First-principles data

Calculations on a Zn atom (bonded to 3 O; to 4 O without the defect; 2.13 Å from the defect) at an O vacancy (charge +2; the missing O was bonded to 2 Ga and 3 Zn; nearest metals Zn at 2.1 Å, Ga at 2.2 Å, Zn at 2.4 Å, Zn at 2.4 Å and Ga at 2.8 Å) in low-density a-InGaZnO4 (ρ = 5.53 g/cm³) with r²SCAN (remark: such values missed their lab check; a learned potential made the glass; includes a lasting rearrangement of the glass) yield a quadrupole coupling C_Q of ⁶⁷Zn of 48.3 MHz and a field-gradient asymmetry η of 0.51.